| Formula | Space group | Method | Optical absorption edge at 1 μm⁻¹ (direct transitions only) [eV] | Calculated E_onset − Eg [eV] | Optical absorption edge at 10 μm⁻¹ (direct transitions only) [eV] | Absorption coefficient at 589 nm from direct transitions [per μm] | Ideal solar cell efficiency η (thickness L = 0.5 μm, direct absorption) [%] |
|---|---|---|---|---|---|---|---|
| Na2PbAt4 | Cmmm | r2SCAN+rVV10 shifted to the HSE06 gap | 3.13 | 0.21 | 3.49 | 0.00 | 2.9 |